Simulation summary

We ran r2SCAN+U on TcMnI3Br3 (No. 1) and found that its net spin moment is 0.00 μB/atom. When Co5Mn2P (No. 123) is calculated with DFT-r2SCAN, the net spin moment is 1.88 μB/atom. When Fe5MgO8 (No. 216) is calculated with r2SCAN+U, the net spin moment is 1.14 μB/atom. When Mo6HgSe2S6 (No. 148) is calculated with DFT-r2SCAN, the net spin moment is 0.00 μB/atom.